DFT results

An O atom (neighbours Zn at 2.02 Å (which has 4 O), Zn at 2.05 Å (4 O), Zn at 2.11 Å (4 O), In at 2.13 Å (5 O); 2.62 Å from the defect) at an O vacancy (charge 0; the missing O was bonded to 2 In, 1 Ga and 1 Zn; nearest metals In at 1.7 Å, Zn at 1.9 Å, In at 2.5 Å, Ga at 2.6 Å and Zn at 3.5 Å) in amorphous In-Ga-Zn oxide (In:Ga:Zn = 4:2:3) (1 eV broadening, energy scale calibrated to ZnO's measured peak) was studied in LAK with a full core hole on r2SCAN geometries (remark: such values missed their lab check; a learned potential made the glass; it may ionize in a larger cell), where its onset of the O K-edge absorption (where the cross-section reaches 0.25 Mb) equals 530.98 eV, its centroid of the O K-edge absorption (over 528 to 548 eV) equals 538.33 eV, its peak energy of the O K-edge absorption (1st of 3 peaks) equals 534.0 eV, its peak energy of the O K-edge absorption (2nd of 3 peaks) equals 538.5 eV and its peak energy of the O K-edge absorption (3rd of 3 peaks) equals 542.2 eV.

An O atom (neighbours Ga at 1.90 Å (which has 5 O), In at 2.10 Å (5 O), In at 2.20 Å (6 O), In at 2.32 Å (6 O)) in amorphous In-Ga oxide (In:Ga = 3:1) (defect-free, quenched sample 3, 1 eV broadening, energy scale calibrated to ZnO's measured peak) was studied in r2SCAN with half a core hole (remark: such values missed their lab check; a learned potential made the glass), where its onset of the O K-edge absorption (where the cross-section reaches 0.25 Mb) equals 532.09 eV, its centroid of the O K-edge absorption (over 528 to 548 eV) equals 538.84 eV, its peak energy of the O K-edge absorption (1st of 2 peaks) equals 534.3 eV and its peak energy of the O K-edge absorption (2nd of 2 peaks) equals 537.6 eV.

An O atom (neighbours Zn at 1.88 Å (which has 4 O), Zn at 1.91 Å (4 O), Zn at 1.96 Å (4 O)) in non-crystalline In-Zn oxide of metal composition In:Zn = 1:3 (defect-free, quenched sample 1, 1 eV broadening, energy scale calibrated to ZnO's measured peak) was studied in r2SCAN with a full core hole (remark: such values missed their lab check; a learned potential made the glass), where its onset of the O K-edge absorption (where the cross-section reaches 0.25 Mb) equals 531.60 eV, its centroid of the O K-edge absorption (over 528 to 548 eV) equals 538.74 eV, its peak energy of the O K-edge absorption (1st of 2 peaks) equals 533.9 eV and its peak energy of the O K-edge absorption (2nd of 2 peaks) equals 537.1 eV.

An O atom (neighbours Ga at 1.85 Å (which has 4 O), Zn at 1.97 Å (5 O), In at 2.12 Å (5 O)) in amorphous InGaZnO4 (defect-free, quenched sample 3, 1 eV broadening, energy scale calibrated to ZnO's measured peak) was studied in r2SCAN with a full core hole (remark: such values missed their lab check; a learned potential made the glass), where its onset of the O K-edge absorption (where the cross-section reaches 0.25 Mb) equals 531.91 eV, its centroid of the O K-edge absorption (over 528 to 548 eV) equals 538.51 eV, its peak energy of the O K-edge absorption (1st of 3 peaks) equals 534.3 eV, its peak energy of the O K-edge absorption (2nd of 3 peaks) equals 539.6 eV and its peak energy of the O K-edge absorption (3rd of 3 peaks) equals 545.4 eV.

Within r2SCAN with half a core hole, an O atom (neighbours In at 2.09 Å (which has 5 O), In at 2.12 Å (5 O), In at 2.21 Å (6 O)) in amorphous In2O3 (defect-free, quenched sample 3, 1 eV broadening, energy scale calibrated to ZnO's measured peak) (remark: such values missed their lab check; a learned potential made the glass) is found to have an onset of the O K-edge absorption (where the cross-section reaches 0.25 Mb) of 530.61 eV, a centroid of the O K-edge absorption (over 528 to 548 eV) of 537.81 eV, a peak energy of the O K-edge absorption (1st of 2 peaks) of 533.4 eV and a peak energy of the O K-edge absorption (2nd of 2 peaks) of 536.0 eV.

Within r2SCAN with half a core hole, an O atom (neighbours Ga at 1.85 Å (which has 4 O), Ga at 1.87 Å (4 O), In at 2.14 Å (5 O)) in non-crystalline In–Ga–Zn oxide with [In]:[Ga]:[Zn] = 1:2:1 (defect-free, quenched sample 1, 1 eV broadening, energy scale calibrated to ZnO's measured peak) (remark: such values missed their lab check; a learned potential made the glass) is found to have an onset of the O K-edge absorption (where the cross-section reaches 0.25 Mb) of 532.81 eV, a centroid of the O K-edge absorption (over 528 to 548 eV) of 538.75 eV and a peak energy of the O K-edge absorption (the only peak) of 536.3 eV.

Within r2SCAN with half a core hole, an O atom (neighbours Zn at 1.94 Å (which has 5 O), In at 2.04 Å (6 O), In at 2.18 Å (4 O); 3.98 Å from the defect) at an O vacancy (charge 0; the missing O was bonded to 2 In, 1 Ga and 1 Zn; nearest metals Ga at 1.6 Å, In at 1.8 Å, Zn at 2.3 Å, In at 2.7 Å and In at 3.5 Å) in amorphous In-Ga-Zn oxide (In:Ga:Zn = 5:1:6) (1 eV broadening, energy scale calibrated to ZnO's measured peak) (remark: such values missed their lab check; a learned potential made the glass) is found to have an onset of the O K-edge absorption (where the cross-section reaches 0.25 Mb) of 530.82 eV, a centroid of the O K-edge absorption (over 528 to 548 eV) of 538.49 eV, a peak energy of the O K-edge absorption (1st of 4 peaks) of 534.3 eV, a peak energy of the O K-edge absorption (2nd of 4 peaks) of 536.5 eV, a peak energy of the O K-edge absorption (3rd of 4 peaks) of 540.8 eV and a peak energy of the O K-edge absorption (4th of 4 peaks) of 543.8 eV.

The mean spectrum of 8 random O atoms in non-crystalline In–Ga–Zn oxide with [In]:[Ga]:[Zn] = 3:1:1 (defect-free, quenched sample 2, 1 eV broadening, energy scale calibrated to ZnO's measured peak) was studied in LAK with a full core hole on r2SCAN geometries (remark: such values missed their lab check; a learned potential made the glass), where its onset of the O K-edge absorption (where the cross-section reaches 0.25 Mb) equals 531.41 eV, its centroid of the O K-edge absorption (over 528 to 548 eV) equals 538.30 eV, its peak energy of the O K-edge absorption (1st of 2 peaks) equals 533.6 eV and its peak energy of the O K-edge absorption (2nd of 2 peaks) equals 537.3 eV.